formula & case & functional & minimum bond length at Fe in the minimum-energy configuration at the domain wall [Å] & Fe Bader charge at the energetically favored wall site [e] & magnetic moment of Fe (at its best place at the wall) [μB] & distance from Fe to its nearest bonded neighbor in the preferred domain [Å] & Bader atomic charge of Fe in the domain where it is most stable [e] & magnetic moment of Fe (in its preferred domain) [μB] \\
\hline
Fe in place of Ti paired with a vacancy of O at the head-to-tail 90° domain wall on (101) in tetragonal PbTiO3 & charge +1, defect at (0.5, 0.5, 0.5) and (0.5, 0, 0.5) of the non-polar parent's cell, one defect per 89 Å² of wall & r²SCAN+rVV10 & 1.87 & 1.75 & 3.98 & 1.84 & 1.74 & 3.97 \\